Calculated properties

formula & symmetry & system & functional & remark & result \\
\hline
MnCo4In3 & #12 & - & HISS & - & N(E) within ~0.4 eV of EF 0.322 states/eV per atom; spin polarization near EF -47.79 %; largest on-site spin moment 4.151 Bohr magnetons \\
Zr4TiCrN6 & #156 & O at the N position (O_N) (site 3 of 6), 1 of 24 replaced & DFT-r2SCAN & - & N(E) within ~0.4 eV of EF 0.300 states/eV per atom; spin polarization near EF -11.19 %; total spin moment per cell 8.47 Bohr magnetons; largest on-site spin moment 2.374 Bohr magnetons \\
Ca3Pt7Cu2 & #12 & - & DFT-HSE06 & - & N(E) within ~0.4 eV of EF 0.404 states/eV per atom \\
Y5NiPb3 & #193 & neutral Pb antisite on the Y site (Pb_Y) (8-fold site), 36-site supercell & r²SCAN+rVV10 & - & N(E) within ~0.4 eV of EF 0.604 states/eV per atom \\
BaAuP & #164 & neutral P vacancy (V_P), 54-site supercell & TM & - & N(E) within ~0.4 eV of EF 0.267 states/eV per atom \\
PtNi2CuAl4 & #99 & Zn at the Al position (Zn_Al) (next to 6 Al and 8 Ni), 1 of 16 replaced & mBEEF & - & N(E) within ~0.4 eV of EF 0.345 states/eV per atom \\
Fe2RuIr8 & #12 & - & DFT (LDA) & not the ground state & N(E) within ~0.4 eV of EF 1.001 states/eV per atom; spin polarization near EF -3.23 %; largest on-site spin moment 2.182 Bohr magnetons \\
Ca2MgZnBi4 & #5 & Au at the Zn position (Au_Zn), 1 of 4 replaced & DFT-r2SCAN & - & N(E) within ~0.4 eV of EF 0.192 states/eV per atom \\